Computed values

compound	system	theory	remark	⁶⁹Ga quadrupole coupling constant [MHz]	quadrupole asymmetry parameter	Voronoi atomic spin population ρ [electrons]	s-orbital spin population in the atom's PAW sphere [electrons]	local p-channel spin population (PAW-sphere projection) [electrons]	Nd↑ − Nd↓ in the atom's PAW sphere [electrons]
hexagonal gallium mononitride	F_N-F_N complex, charge +1, spin 1/2, about C1 symmetry, nucleus: Ga with 1 F at 1.88 Å, 2 N at 1.92 to 1.93 Å and 1 Ga at 2.51 Å, 3.19 Å from the atom with the most spin	HSE	this charge is never the stable one	48.5	0.11	0.162	0.055	0.069	0.006